At the LAK on r2SCAN geometries level, an O atom (bonded to 1 In and 2 Ga; 3.01 Å from the defect) at an O vacancy (charge 0; the missing O was bonded to 3 In and 1 Ga; nearest metals In at 1.5 Å, In at 2.1 Å, Ga at 2.5 Å, In at 2.8 Å and Ga at 3.5 Å) in InGaZnO4 with an amorphous structure (remark: such values missed their lab check; a learned potential made the glass) shows an oxygen-17 quadrupolar coupling C_Q of 4.81 MHz. According to PBEsol on rescaled r2SCAN geometries, a free-standing [110] NW (diameter 1.84 nm) of AlIr (space group Pm-3m) (84 atoms per repeat, as Al42Ir42) has a DOS at EF of 0.337 states/(eV atom). At the r2SCAN level, the F_O–N_O center in beta-Ga2O3 (space group C2/m) (in its lowest form at each charge) (remark: not checked against measurements) shows a P_min (q = 0), lowest principal value of the elastic dipole tensor Pij (P > 0 for expansion) of 3.9 eV, an intermediate principal elastic dipole component, charge 0 (sign convention: positive = expansive) of 5.1 eV and a highest principal component of the elastic dipole tensor, P_max (charge state 0, positive for expansion of the host) of 5.2 eV. According to B2GP-PLYP-D3(BJ)//ωB97X-D3(BJ), NSi2H6 → SiH3N + SiH3 (gas phase) (parent molecule: disilylaminyl radical) (remark: not checked against measurements) has a D_0 of 4.03 eV. At the HSE06 level, the B_Si–Cu_i center in α-quartz SiO2 (space group P3221) (charge -1, spin 1/2, about C2 symmetry, nucleus: O with 2 Si at 1.61 to 1.62 Å, 3.39 Å from the atom with the most spin, mean of 2 alike) (remark: this charge is never the stable one) shows an a_iso(¹⁷O) of -5.67 MHz, an anisotropic part b of the ¹⁷O hyperfine interaction (A∥ = a_iso + 2b) of -0.72 MHz, a quadrupolar coupling constant χ of oxygen-17 of -5.47 MHz, a nuclear quadrupole coupling asymmetry η of 0.15, an atomic spin population (Voronoi partitioning) of 0.010 electrons and an integrated s spin density inside the atomic PAW sphere of 0.001 electrons. At the ωB97M-V//ωB97X-D3(BJ) level, gaseous RhF(CO)3 (name: tricarbonylfluororhodium) shows a root-mean-square (RMS) radius of the orbital occupied by the extra electron in the geometry-optimized anion of 2.1 Å. According to transition-state theory on r2SCAN+rVV10, the reaction HfCp(NMe2)3 → C11H22HfN3* + H* (by C-H scission; HfCp(NMe2)3 = (cyclopentadienyl)tris(dimethylamido)hafnium) at a full inhibitor layer of methanethiol (bound by MeSH → CH3S* + ½ H2; 6.1 per nm²), less one molecule per cell, on bare Cu(111) surface (1.48 nm² cell, gas at 10 Pa) (remark: not checked against measurements; a product has no bond to the surface, and might desorb; an unconfirmed saddle; the inhibitors move aside, over an unknown barrier; with estimated vibrations) has a log10(k_−1/s⁻¹) for the reverse step at 250 °C of 12.0. According to HSE06-D3(BJ)//r2SCAN+rVV10 with a ωB97M-V cluster correction, the reaction Cl* + H* → HCl(g) (recombinative desorption) at the two atoms of one dimer (Ge-Cl and Ge-H) on otherwise Cl-covered Ge(001) with a (2×1) reconstruction (2.56 nm² cell) (remark: r2SCAN+rVV10 missed its lab check on barriers) has a barrier height of 1.83 eV, a ΔE‡_rev (adsorbed products) of 0.37 eV and a max(Ej − Ei) over all states i and later states j of the reaction path, including the desorbed state of 1.99 eV. At the harmonic transition-state theory on r2SCAN+rVV10//rev-vdW-DF2 level, O2* dissociation to 2 O* on CH2CHCH2/Rh(111) at a coverage of 3.0 CH2CHCH2/nm² (1.01 nm² cell) (remark: the same calculation in rev-vdW-DF2 missed its lab check on clean surfaces' barriers; the slab's lower magnetic state isn't used) shows a log10 of the rate constant of the forward reaction in s⁻¹ at 200 °C of 11.9, a log10 of the rate constant of the forward reaction in s⁻¹ at 300 °C of 12.1, a log10 of the rate constant of the forward reaction in s⁻¹ at 400 °C of 12.3 and a log10 kb (s⁻¹ per site, unit coverages) at 300 °C of -11.6. According to LDA, La-doped wurtzite Al0.67Sc0.33N with La on 16.7% of cation sites ((0001) film at -3% biaxial strain, one quasi-random Al24Sc16La8N48 cell, single domain) (remark: the same calculation in r2SCAN+rVV10 missed its lab check) has an effective piezoelectric coefficient d33,f of a clamped film along the film normal of 7.52 pm/V. According to TASK, an O vacancy with 2 Al in place of Hf and Zr beside it near the interface of orthorhombic Hf0.5Zr0.5O2(100) on amorphous SiO2 (0.3 Å into the orthorhombic Hf0.5Zr0.5O2 from interface 1) (remark: one site in one model; one charge is only metastable; the same calculation in HSE06 missed its lab check) has a (0/-1) charge transition level above the VBM of orthorhombic Hf0.5Zr0.5O2 of 5.24 eV. According to RPBE on rescaled r2SCAN geometries, an unsupported 0.67-nm-thick nanosheet with (110) faces, made of W (space group Im-3m) (3 atomic layers, with 7 H atoms/nm² adsorbed in an ordered layer on the top face) has an electronic density of states D(EF) per atom of the conducting material of 0.804 states/(eV atom). According to r2SCAN, B migration by the interstitial mechanism in Ti (space group P63/mmc) (at the highest saddle for diffusion within the (001) plane, B next to 6 Ti) has a Bader charge on B of -2.14 e and a boron atomic volume V from Bader partitioning of 16.2 Å3. At the HSE06 on r2SCAN geometries level, a Ga atom (bonded to 4 O; 2.62 Å from the defect) at interstitial H (charge -1; as a hydroxyl; nearest metals Ga at 2.5 Å, Ga at 2.6 Å, In at 2.7 Å, In at 2.7 Å and In at 2.8 Å) in a-InGaZnO (In:Ga:Zn = 2:1:1) (remark: such values missed their lab check; a learned potential made the glass; metals trap two of the electrons, and in HSE06 such forms are almost never as stable as charge +1; includes a lasting rearrangement of the glass) shows a ⁷¹Ga quadrupolar coupling constant C_Q of 12.0 MHz. At the transition-state theory on rev-vdW-DF2//r2SCAN+rVV10 level, GeH4 adsorbed on amorphous HfO2 with 6.7 OH/nm² (1.19 nm² cell) (remark: not checked against measurements; one patch of a glass that a learned potential made) shows an Arrhenius activation energy for molecular desorption (250 °C) of 0.20 eV, a common logarithm of k_des in s⁻¹ for the molecularly adsorbed species leaving intact at 150 °C of 11.5, a common logarithm of k_des in s⁻¹ for the molecularly adsorbed species leaving intact at 250 °C of 12.0, a common logarithm of k_des in s⁻¹ for the molecularly adsorbed species leaving intact at 350 °C of 12.3 and a common logarithm of k_des in s⁻¹ for the molecularly adsorbed species leaving intact at 450 °C of 12.5. According to r2SCAN on r2SCAN+rVV10 geometries, 2H-MoSe2 (P63/mmc) containing 2.0×10²¹ cm⁻³ substitutional Cl_Se defects (6.25% of Se sites) (bulk layered crystal, periodic array of neutral dopants, at the undoped r2SCAN+rVV10 lattice, no spin-orbit coupling) (remark: not checked against measurements; the sampled k-points may miss some valleys) has a Fermi energy measured from the bottom of the conduction band in the dopant-free host with as many added electrons and a uniform neutralizing background of 0.240 eV.